At the r2SCAN+rVV10 with PBEsol's Born charges and ε∞ level, (Y, Al) co-substituted perovskite BaTiO3 (1 Y on Ba sites and 1 Al on Ti sites per 8 formula units) (one special quasirandom structure, relaxed to σ = 0, space group Cm, pseudocubic a ≤ b ≤ c, single-domain, T = 0 K, constant strain) (remark: this method missed its lab check; seems to include a switch that may be irreversible; the cell is polar, so this may be a frozen ferroelectric's response) shows a ΔD/(ε_0 ΔE) along b between E = ±1 MV/cm of 177, a polarisation response to a 1 MV/cm field along b, in the less polarisable sense of 7.93 μC/cm2, a b-axis energy storage density (ESD) at 1 MV/cm in the stiffer sense of 3.53 J/cm³, a P_ind along b at 1 MV/cm (softer field polarity) of 23.16 μC/cm2 and an energy storage density at 1 MV/cm along b, in the softer direction of 7.23 J/cm³.

According to GGA-PBEsol, anatase-type TiO2 doped with 1 Ti-site Sb and 1 O-site N per 16 formula units (most stable arrangement found, zero stress, space-group symmetry Pm, ideal anatase cell axes ordered a ≤ b, clamped single domain, 0 K) (remark: the same calculation in r2SCAN+rVV10 missed its lab check) has a ΔD/(ε_0 ΔE) along b between E = ±1 MV/cm of 57.0, a polarisation response to a 1 MV/cm field along b, in the less polarisable sense of 4.95 μC/cm2, a b-axis energy storage density (ESD) at 1 MV/cm in the stiffer sense of 2.46 J/cm³, a P_ind along b at 1 MV/cm (softer field polarity) of 4.97 μC/cm2 and an energy storage density at 1 MV/cm along b, in the softer direction of 2.48 J/cm³.

According to r2SCAN+rVV10 with PBEsol's Born charges and ε∞, anatase TiO2 co-doped with 2 In and 1 W on Ti sites per 16 formula units (most stable configuration found, cell and ions fully relaxed, C2 symmetry, ideal anatase axes (a ≤ b), single-domain response at fixed strain, T = 0 K) (remark: this method missed its lab check; seems to include a switch that may be irreversible; the cell is polar, so this may be a frozen ferroelectric's response) has a ΔD/(ε_0 ΔE) along b between E = ±1 MV/cm of 78.3, a polarisation response to a 1 MV/cm field along b, in the less polarisable sense of 4.39 μC/cm2, a b-axis energy storage density (ESD) at 1 MV/cm in the stiffer sense of 2.15 J/cm³, a P_ind along b at 1 MV/cm (softer field polarity) of 9.30 μC/cm2 and an energy storage density at 1 MV/cm along b, in the softer direction of 2.38 J/cm³.

According to LDA, layered perovskite Sr4Ti3O10 (Ruddlesden-Popper type) with Sn occupying 2 of the Ti sites in every 2 formula units (lowest-energy ordering found, zero-stress cell, space group P21/c, in-plane axes of the ideal RP cell labeled a ≤ b, single domain at 0 K under fixed strain) (remark: the same calculation in r2SCAN+rVV10 missed its lab check; the Ruddlesden-Popper cell can't hold tilts that may lower it; functionals give different space groups) has a ΔD/(ε_0 ΔE) along b between E = ±1 MV/cm of 85.8, a b-axis polarisation at 1 MV/cm relative to zero field of 7.50 μC/cm2 and a b-axis energy storage density (ESD) at 1 MV/cm of 3.52 J/cm³.